DFT results

According to TM, the Au_Ni defect in NiRh3Zn4 (P4/mmm) (1 in 4) has a D(E) averaged from about 0.4 eV below to about 0.4 eV above EF of 0.564 states/eV per atom. At the AM05 level, the Ta_Nb defect (14-fold site) in NNb8 (P42/mnm) (1 in 32) shows a D(E) averaged from about 0.4 eV below to about 0.4 eV above EF of 0.905 states/eV per atom. According to r²SCAN, Ir substituting for Rh in Fe4RhNi3 (Pmma) (1 in 4) has a D(E) averaged from about 0.4 eV below to about 0.4 eV above EF of 0.772 states/eV per atom, a spin polarisation near the Fermi level of -60.37 %, a net μ_spin per cell of 58.84 Bohr magnetons and a maximum atom-resolved spin moment of 3.123 Bohr magnetons. At the HSE12s level, the neutral Al_Mo defect (next to 9 Al and 3 Ni) in Al9Mo2Ni (P1) (36-atom cell) shows a D(E) averaged from about 0.4 eV below to about 0.4 eV above EF of 0.234 states/eV per atom. According to HSE, GaIr3La2 (R-3m) has a D(E) averaged from about 0.4 eV below to about 0.4 eV above EF of 0.372 states/eV per atom. According to optB88-vdW, Cu2HgGeSe2Te2 (C2) has a D(E) averaged from about 0.4 eV below to about 0.4 eV above EF of 0.156 states/eV per atom. According to r²SCAN, O4TiV (I41md) has a D(E) averaged from about 0.4 eV below to about 0.4 eV above EF of 0.262 states/eV per atom, a spin polarisation near the Fermi level of 99.68 % and a maximum atom-resolved spin moment of 0.881 Bohr magnetons. At the GGA-PBEsol level, C substituting for N in Mn3GaN (R-3m) (1 in 7) (remark: doubtful: the average over energy may be far from the value at the Fermi level itself, and can even change the other way) shows a D(E) averaged from about 0.4 eV below to about 0.4 eV above EF of 0.778 states/eV per atom and a spin polarisation near the Fermi level of -16.68 %. According to r²SCAN, Au3Ca4Ir4Ru (P2/m) has a D(E) averaged from about 0.4 eV below to about 0.4 eV above EF of 0.627 states/eV per atom, a modulus of rigidity (Hill average) of 52.94 GPa, a Young's modulus (Voigt–Reuss–Hill average) of 140.7 GPa, a CaIrAu–CaIrRu mixing energy (Imma endmembers as reference) of -24.66 meV/atom, a Poisson's ratio (Hill) of 0.329 and a vL (polycrystal) of 4.172 km/s. According to HSE, the Sn_Zn defect in MgRhZn (I4mm) (1 in 9) has a D(E) averaged from about 0.4 eV below to about 0.4 eV above EF of 0.220 states/eV per atom. At the r²SCAN level, Pd2MnTe4 (I41/amd) shows a D(E) averaged from about 0.4 eV below to about 0.4 eV above EF of 0.641 states/eV per atom, a spin polarisation near the Fermi level of -17.51 % and a maximum atom-resolved spin moment of 4.165 Bohr magnetons. According to HSE, Cu substituting for Ru in SrRu2GeAs (I4mm) (1 in 10) has a D(E) averaged from about 0.4 eV below to about 0.4 eV above EF of 0.277 states/eV per atom. According to mBEEF, In14Ni3Pd3 (R3m) has a D(E) averaged from about 0.4 eV below to about 0.4 eV above EF of 0.261 states/eV per atom. According to HSE, In substituting for Pd (site 2 of 3) in Zr3Pd4 (R-3) (1 in 16) has a D(E) averaged from about 0.4 eV below to about 0.4 eV above EF of 0.538 states/eV per atom. At the TASK level, a neutral Ar interstitial in Hf6PdGa2 (P-62m) (27-atom cell) shows a D(E) averaged from about 0.4 eV below to about 0.4 eV above EF of 0.600 states/eV per atom. According to r²SCAN, the Na_Zr defect (8-fold site) in CuSb3Zr5 (P63/mcm) (1 in 20) has a D(E) averaged from about 0.4 eV below to about 0.4 eV above EF of 0.527 states/eV per atom. At the GGA-PBEsol level, Be6Nb8V (P1) (close pair) shows a D(E) averaged from about 0.4 eV below to about 0.4 eV above EF of 0.930 states/eV per atom and a pair interaction energy E_int (negative values indicate attraction) of 0.190 eV. According to WC, the Zn_Fe defect (site 6 of 7) in Fe7MnNi3Pt3 (P4mm) (14.3% Zn) has a D(E) averaged from about 0.4 eV below to about 0.4 eV above EF of 0.844 states/eV per atom, a spin polarisation near the Fermi level of -32.37 %, a net μ_spin per cell of 22.39 Bohr magnetons and a maximum atom-resolved spin moment of 2.931 Bohr magnetons. According to optB86b-vdW, the Sn_Ti defect in AgTi2 (I4/mmm) (1 in 18) has a D(E) averaged from about 0.4 eV below to about 0.4 eV above EF of 0.850 states/eV per atom. According to SG4, the neutral Pt_Hf defect in Al3Ge2Hf3Pt (P31m) (27-atom cell) has a D(E) averaged from about 0.4 eV below to about 0.4 eV above EF of 0.504 states/eV per atom. At the DFT-LDA level, Pt5Se7Te3 (P3m1) shows a D(E) averaged from about 0.4 eV below to about 0.4 eV above EF of 0.333 states/eV per atom. According to BEEF-vdW, BCoCr (Fmmm) has a D(E) averaged from about 0.4 eV below to about 0.4 eV above EF of 0.924 states/eV per atom, a spin polarisation near the Fermi level of -7.41 % and a maximum atom-resolved spin moment of 0.747 Bohr magnetons. At the HSE level, the Y_Sr defect (17-fold site) in In8Mg3Sr3 (Immm) (16.7% Y) shows a D(E) averaged from about 0.4 eV below to about 0.4 eV above EF of 0.315 states/eV per atom. At the optB86b-vdW level, a neutral Si vacancy in V2CSi (P63/mmc) (32-atom cell) shows a D(E) averaged from about 0.4 eV below to about 0.4 eV above EF of 0.603 states/eV per atom.